Simulation summary

According to GGA-PBEsol, the band of the antisymmetric Si-F stretch of F bonded to Mo and Si (one mode per cell) at the reacting site before the step F* + SiF3* → SiF4 (earlier: SiF4 dissociates at its bond to F) on bare Mo(110) (1.1 nm² cell) has an average bond length for the stretching mode of 1.678 angstrom.
At the r2SCAN+rVV10 level, the band of the antisymmetric Si-N stretch of N bonded to Hf and two Si (one mode per cell) at the reacting site after the step N-H* + HfCl4 → N-HfCl3* + HCl on NH2/NH-terminated β-Si3N4(0001) (6.0 NH2 nm⁻², 6.0 NH nm⁻²) (cell area 1.5 nm²) (remark: the product may have lower forms) shows an average bond length for the stretching mode of 1.704 angstrom, a Cartesian force constant of the bonded pair projected onto the bond axis of 19.1 eV/Å² and a share of the assigned vibration in the band of 66 %.
At the r2SCAN+rVV10 level, the band of the O-H stretch of hydrogen-bonded OH bonded to two Hf (one mode per cell) at the reacting site after the step O-H* + SiMe3(NMe2) → O-SiMe3* + HNMe2 on amorphous HfO2 with 6.7 OH per nm² (1.2 nm² cell) (remark: one small patch, and a learned potential made the glass; the product may have lower forms) shows an average bond length for the stretching mode of 0.982 angstrom, a Cartesian force constant of the bonded pair projected onto the bond axis of 41.2 eV/Å² and a H···O H-bond distance of 2.04 angstrom.
At the rev-vdW-DF2 level, the band of the Ga-O stretch of O bonded to Ga and W (mixed with the W-O stretch of O bonded to Ga and W; one mode per cell) at the reacting site after the step O-WF5* + H2O → O-WF4(OH)* + HF (earlier: WF6 binds at O-H and loses F as HF) on amorphous InGaZnO4 surface model (OH coverage = 6.9 nm⁻²) (cell area 1.2 nm²) (remark: one small patch, and a learned potential made the glass; the product may have lower forms) shows an average bond length for the stretching mode of 1.914 angstrom.
According to GGA-PBEsol, the band of the Mo-O stretch of O bonded to two Ga and Mo (mixed with the Ga-O stretch of O bonded to two Ga and Mo; skeletal bend at Ga bonded to five O; one mode per cell) at the reacting site after the step MoO2Cl2 → MoO2Cl* + Cl* on clean β-Ga2O3(010) slab (cell area 1.4 nm²) (remark: other bonds also changed, which the equation doesn't show; the product may have lower forms) has an average bond length for the stretching mode of 1.941 angstrom.
According to rev-vdW-DF2, the band of the O-H stretch of weakly hydrogen-bonded OH bonded to Si (the higher in wavenumber of 2 such; 2 modes per cell) at the reacting site before the step O-H* + Si(nPr)Cl3 → O-SiCl3* + C3H8 on SiO2(101) (α-cristobalite, 4.9 single silanols/nm²) (cell area 1.6 nm²) has an average bond length for the stretching mode of 0.976 angstrom.
At the rev-vdW-DF2 level, the band of the antisymmetric C-H stretch of CH3 bonded to C (one mode per cell) at the reacting site after the step Pt(MeCp)Me3 → Pt(MeCp)Me2* + Me* on Ir(111) (clean) (cell area 1.0 nm²) (remark: other bonds also changed, which the equation doesn't show; the product may have lower forms) shows an average bond length for the stretching mode of 1.102 angstrom.
At the GGA-PBEsol level, the band of the N-H stretch of weakly hydrogen-bonded NH bonded to three Al (2 modes per cell) at the reacting site before the step O-H* + MoO2Cl2 → O-MoO2Cl* + HCl on AlN(10-10), with one OH on each top Al and one H on each top N (0.9 nm² cell) shows an average bond length for the stretching mode of 1.041 angstrom.
At the r2SCAN+rVV10 level, the band of the C-C stretch of CH bonded to two C (mixed with the bend of CH bonded to two C and Ru; C-C stretch of CH bonded to two C and Ru; one mode per cell) at the reacting site before the step C5H5* + H* → CpH (earlier: CpH dissociates at a bond to H) on bare Ru(0001) (1.0 nm² cell) shows an average bond length for the stretching mode of 1.445 angstrom, a Cartesian force constant of the bonded pair projected onto the bond axis of 23.9 eV/Å² and a share of the assigned vibration in the band of 44 %.
At the r2SCAN+rVV10 level, the band of the Si-H stretch of SiH bonded to three Si (one mode per cell) at the reacting site before the step Si-H* + SiPh(OMe)3 → Si-SiPh(OMe)2* + MeOH on Si(100)-(2×1):H with one H bonded to each Si of every dimer (cell area 1.2 nm²) shows an average bond length for the stretching mode of 1.493 angstrom and a Cartesian force constant of the bonded pair projected onto the bond axis of 16.1 eV/Å².
At the rev-vdW-DF2 level, the band of the antisymmetric C-H stretch of CH3 bonded to Si (6 modes per cell) at the reacting site after the step SiMe3(NMe2) → SiMe3* + NMe2* on Cu(111) (clean) (cell area 0.9 nm²) (remark: the product may have lower forms) shows an average bond length for the stretching mode of 1.103 angstrom.
At the GGA-PBEsol level, the band of the C-H stretch of CH bonded to two C and Ru (5 modes per cell) at the reacting site after the step RuCp2 → Ru(C5H5)* + C5H5* on Al(111) (clean) (cell area 1.1 nm²) (remark: the product may have lower forms) shows an average bond length for the stretching mode of 1.091 angstrom.
According to GGA-PBEsol, the band of the Zn-O stretch of OH bonded to Zn (4 modes per cell) on hydroxylated wurtzite ZnO(10-10), with 3.0 terminal OH, 3.0 bridging OH and 3.0 H2O per nm² (1.3 nm² cell) has an average bond length for the stretching mode of 1.946 angstrom.
According to GGA-PBEsol, the band of the C-O stretch of CO bonded to Mo (the highest in wavenumber of 3 such; one mode per cell) at the reacting site after the step Mo(CO)6 → Mo(CO)5* + CO* on W(110) (clean) (cell area 1.1 nm²) (remark: the product may have lower forms) has an average bond length for the stretching mode of 1.151 angstrom.
According to r2SCAN+rVV10, the band of the O-H stretch of hydrogen-bonded OH bonded to three La (one mode per cell) at the reacting site after the step O-H* + MoO2Cl2 → O-MoO2Cl* + HCl on hydroxylated (0001) face of La2O3 in the hexagonal phase with an areal density of 10.0 OH per nm² (cell area 1.2 nm²) (remark: one of several forms of this termination; the product may have lower forms) has an average bond length for the stretching mode of 0.965 angstrom, a Cartesian force constant of the bonded pair projected onto the bond axis of 48.2 eV/Å² and a H···O H-bond distance of 2.12 angstrom.
According to rev-vdW-DF2, the band of the antisymmetric Hf-Cl stretch of Cl bonded to Hf (mixed with the skeletal bend at Ga bonded to four N; one mode per cell) at the reacting site after the step N-H* + HfCl4 → N-HfCl3* + HCl on GaN(10-10) slab with a single H adsorbed on every top-layer N and a single NH2 on every top-layer Ga (cell area 1.0 nm²) (remark: the product may have lower forms) has an average bond length for the stretching mode of 2.453 angstrom.